Computed values

According to r2SCAN+rVV10 shifted to the HSE06 gap, Cd4MnTe4Se (#82) has a n(E ⊥ c) at 589 nm of 2.98 and an index of refraction along c at a wavelength of 589 nm of 3.00. According to r2SCAN+rVV10, SrInBi (#156) has a NN In–Bi separation of 3.03 angstrom and a NN Sr–In separation of 3.38 angstrom.